Calculated properties

r2SCAN+rVV10 run on clean Ir(111), Cl atom (in Cl4Ta; bonded to Ta, and to Ir of the surface; one of 3 alike) of the adsorbed product of the step TaCl5 → TaCl4* + Cl*, surface coverage 0.98 nm⁻² (remark: the product may have lower forms) finished: d(Cl–Ta) = 2.42 angstrom, adsorbate–surface Cl–Ir bond length = 2.49 angstrom, height relative to the topmost heavy atom of the surface before adsorption = 2.6 angstrom
r2SCAN+rVV10 run on clean Rh(111), Cl atom (bonded to Ta) of intact adsorbed TaCl5, surface coverage 1.01 nm⁻² finished: d(Cl–Ta) = 2.36 angstrom, height relative to the topmost heavy atom of the surface before adsorption = 4.5 angstrom
r2SCAN+rVV10 run on β-Si3N4(0001) with 6.0 NH2 and 6.0 NH per nm², Cl atom (bonded to Ta) of intact adsorbed TaCl5, coverage 0.67 per nm² (remark: a bond of the surface opens) finished: d(Cl–Ta) = 2.36 angstrom, height relative to the topmost heavy atom of the surface before adsorption = 4.4 angstrom
r2SCAN+rVV10 run on pristine RuAl (110) facet, Cl atom (bonded to Ta) of intact adsorbed TaCl5, surface coverage 1.00 nm⁻² (remark: at best metastable, as a reacted form is lower) finished: d(Cl–Ta) = 2.37 angstrom, height relative to the topmost heavy atom of the surface before adsorption = 4.7 angstrom
r2SCAN+rVV10 run on (110) surface of molybdenum with a 2×1 superstructure of oxygen in threefold hollows at half-monolayer coverage, Cl atom (in Cl4Ta; bonded to Ta, and to Mo of the surface) of reacted TaCl5 (split into Cl4Ta (on Mo and O) and Cl (on Mo)), surface coverage 0.89 nm⁻² (remark: other products may be lower) finished: d(Cl–Ta) = 2.46 angstrom, adsorbate–surface Cl–Mo bond length = 2.56 angstrom, height relative to the topmost heavy atom of the surface before adsorption = 1.5 angstrom
r2SCAN+rVV10 run on clean Si(100)-p(2×2) with buckled dimers, Cl atom (in Cl4Ta; bonded to Ta, and to Si of the surface) of reacted TaCl5 (split into Cl4Ta (on Si) and Cl (on Si)), surface coverage 0.85 nm⁻² (remark: other products may be lower) finished: d(Cl–Ta) = 2.62 angstrom, adsorbate–surface Cl–Si bond length = 2.23 angstrom, height relative to the topmost heavy atom of the surface before adsorption = 1.5 angstrom
r2SCAN+rVV10 run on amorphous InGaZnO4 with a surface OH density of 6.9 nm⁻², Cl atom (bonded to Ta, and to In of the surface) of intact adsorbed TaCl5, surface coverage 0.86 nm⁻² (remark: one small patch, and a learned potential made the glass; the surface is metastable, as it has a lower form; at best metastable, as a reacted form is lower; a bond of the surface opens) finished: d(Cl–Ta) = 2.56 angstrom, adsorbate–surface Cl–In bond length = 2.59 angstrom, height relative to the topmost heavy atom of the surface before adsorption = 0.9 angstrom